the reaction Rh(cod)Cp(g) + 35/2 HCHO(g) → Rh(s) + 35/2 CO(g) + 13 CH4(g), cod: 1,5-cyclooctadiene | rev-vdW-DF2 (remark: this method missed its lab check, putting depositions too far uphill) | ΔEel for the reaction -6.68 eV | reaction Gibbs energy at 200 °C with all gaseous species at partial pressures of 1 bar -15.39 eV | reaction Gibbs energy at 300 °C with all gaseous species at partial pressures of 1 bar -17.11 eV | reaction Gibbs energy at 400 °C with all gaseous species at partial pressures of 1 bar -18.80 eV
copper (space group Fm-3m), freestanding 0.63-nm-diameter nanowire oriented along the [110] direction, 7 atoms per repeat | PBEsol on rescaled r2SCAN geometries (remark: this method missed its lab check on elements' work functions) | work function 4.58 eV
a shorted capacitor of polar (Pca21) Hf0.5Zr0.5O2 (111) between Rh(111) electrodes, 6 cation planes thick, ordered alloy, fcc Rh strained to fit the film, abrupt single-domain model, polarization counted from cubic fluorite | RPBE on r2SCAN+rVV10 geometries (remark: not checked against measurements) | out-of-plane internal field E_int in the film (positive if parallel to the polarization) 0.6 MV/cm
SiHF(ads) → SiH(ads) + F(ads) on the W(110) surface | r2SCAN+rVV10//rev-vdW-DF2 (remark: not checked against measurements) | reaction energy with each species adsorbed separately 0.19 eV
bare Mo(110), surface Mo atom (bonded to 10 Mo, and to 2 C of the adsorbate; level with the adsorbate-free surface's top heavy atom) beside intact adsorbed hexafluorobutadiene, coverage 0.89 per nm² | RPBE ΔSCF on r2SCAN+rVV10 geometries (remark: its lab check passed, but had no case like this; at best metastable, as a reacted form is lower) | Mo 3d5/2 binding energy (referenced to the Fermi level, calibrated to one measured line) 227.57 eV | Mo 3d5/2 binding energy shift relative to the substrate peak -0.33 eV
interstitial H in amorphous In-Ga-Zn oxide (In:Ga:Zn = 2:1:2), mean over samples, Fermi level at the conduction band minimum, against ½H2 | DFT (r2SCAN) (remark: a learned potential made the glass; not checked against measurements) | formation energy of the energetically most favourable site, charge +1 -1.44 eV | lowest formation energy over sites at charge -1, considering only hydride configurations at -1 0.99 eV
C (space group Fd-3m), Cl on C's site, charge 0, spin 3/2, about C2v symmetry, nucleus: Cl with 4 C at 1.72 to 2.05 Å, part of the defect, 2.05 Å from the atom with the most spin | DD-PBE0 on HSE06 geometries (remark: the ground state is unsure) | ³⁵Cl quadrupole coupling constant -55.7 MHz | Voronoi spin population of the atom 0.573 electrons
Ru monovacancy in a-Ru50Ti50, mean over sites | DFT (r2SCAN) (remark: not checked against measurements; a learned potential made the glass; sites were chosen for an easy hop of the host's atom) | vacancy formation energy with μ_Ru = E_bulk(Ru) 1.57 eV
wet-chemical Ge-Si bond oxidation in native-oxide-capped SiGe (cluster model Ge(OSiH3)3-SiH3) by aqueous HO2⁻, 3 further explicit waters, etchant at 1 mol/L, multistep oxidation | PBE0-D3(BJ)/SMD//B3LYP-D4 (remark: this method missed its lab check; the vibrations don't confirm a saddle) | ΔG‡(TS1) vs. separated reactants (Ge–O formation, 25 °C) 27.2 kJ/mol
c-boron phosphide, substitutional arsenic on the phosphorus site (AsP), neutral | HSE06 (partly with r2SCAN force constants) + T-matrix (remark: not checked against measurements) | ν_res for phonon scattering 5.8 THz
gas-phase reaction TaCl5 + N2H4 → Ta(NH2NH)Cl4 + HCl | CCSD(T)//ωB97X-D3(BJ) (remark: the same calculation in ωB97M-V missed its lab check on transition metals' reaction enthalpies) | ΔrH(298 K) -31.4 kJ/mol
transition state 2 for aqueous-phase rupture of the Si–O bond by H₂O with H3PO4 assistance in a SiF3-OSiH3 cluster representing SiO2, 3 further explicit waters, etchant at 1 mol/L, associative path; at this point: H transfer | B3LYP-D4/C-PCM | Si(central)–O(leaving) bond length 1.669 Å | modulus of the imaginary frequency ωi 235 1/cm
amorphous In-Ga-Zn-O (In:Ga:Zn = 5:1:6), O atom (bonded to 1 In, 1 Ga and 2 Zn; 3.15 Å from the defect) at interstitial H (charge -1; as a hydroxyl; nearest metals Zn at 2.4 Å, Zn at 2.5 Å, In at 2.5 Å, Zn at 2.5 Å and In at 2.9 Å) | LAK on r2SCAN geometries (remark: such values missed their lab check; a learned potential made the glass; metals trap two of the electrons, and in HSE06 such forms are almost never as stable as charge +1; includes a lasting rearrangement of the glass) | C_Q (e²qQ/h) of ¹⁷O -2.22 MHz
(Si2Ga)≡N• dangling bond near the Si3N4/polar Al0.25Ga0.75N interfaces, 1.5 Å into the amorphous Si3N4 from interface 1, the metal face, (0001), of Al0.25Ga0.75N against Si3N4, total charge 0, reaction: N• + H2 → N-H + H | hybrid DFT (HSE06) (remark: one path at one site in one model; the bonds that change differ from those named; the released atom ends up bonded, not free; more than one step, with one saddle converged; not checked against measurements) | apparent reaction barrier measured from the isolated neutral dangling bond and gaseous H2 1.06 eV
Si-H bond cleavage in SiH(SiH3)2-H (Si cluster model) by aqueous F⁻, 4 further explicit waters, etchant at 1 mol/L, associative path | ωB97M-V/C-PCM//B3LYP-D4 (remark: this method missed its lab check) | G(reactant complex) − G(separated reactants) at 25 °C 38.1 kJ/mol | ΔG‡(TS1) vs. separated reactants (Si–F formation, 25 °C) 68.5 kJ/mol | free energy ΔG of the reaction intermediate referenced to infinitely separated reactants (adduct, 25 °C) 49.5 kJ/mol | relative Gibbs energy of TS2 (Si-H cleavage and H transfer, 25 °C, separated reactants = 0) 110.2 kJ/mol | Gibbs energy ΔG of the post-reactive complex relative to the reactants at infinite separation (25 °C) -13.9 kJ/mol
fluorinated α-Al2O3(0001), with 15.3 F per nm², ligand transfer F* + Ga(CH3)3 → CH3* + GaF(CH3)2, which hands CH3 to a top Al atom (originally bonded to 3 O and 3 F), 1.37 nm² cell | r2SCAN+rVV10 | zero-point correction to the activation barrier from the adsorbed state -0.01 eV | ZPE correction to ETS (referenced to separated reactants) 0.00 eV | change in zero-point energy on adsorption, before reaction 0.01 eV